Simulation summary

crystal, symmetry, theory, result
KH2PO4, Fdd2, r2SCAN, elastic modulus c11 41.8 GPa; elastic modulus c12 29.0 GPa; elastic modulus c13 14.7 GPa; elastic modulus c22 42.8 GPa; elastic modulus c23 14.8 GPa; elastic modulus c33 58.1 GPa
MgMn2O6Sn, #146, r2SCAN+U and HSE06, static k value 14.2
CuLaS3Sr, #62, r2SCAN, mass-specific isochoric heat capacity at 298 K 0.363 J/g·K
CaCuMg30O32, #123, r2SCAN, average on-site harmonic force constant for calcium 269 N/m; average on-site harmonic force constant for copper 196 N/m; average on-site harmonic force constant for magnesium 188 N/m; average on-site harmonic force constant for oxygen 196 N/m